Computed values

r²SCAN-D4/SMD//B3LYP-D4 with 12 explicit outer waters run on the aqueous half-reaction [SbOF3(OH)2]²⁻ + 2 H⁺ + 2 e⁻ ⇌ [SbF3(OH)2]²⁻ + H2O (remark: the method's mean absolute error on like measurements is 0.30 V; a structure keeps a stray imaginary mode) finished: standard reduction potential vs SHE = 0.46 V
ωB97M-V/SMD//B3LYP-D4 with 12 explicit outer waters run on the aqueous half-reaction [WO2Cl2(H2O)2] + e⁻ ⇌ [WOCl2(OH)2(H2O)]⁻ (remark: the method's mean absolute error on like measurements is 0.19 V) finished: standard reduction potential vs SHE = 0.01 V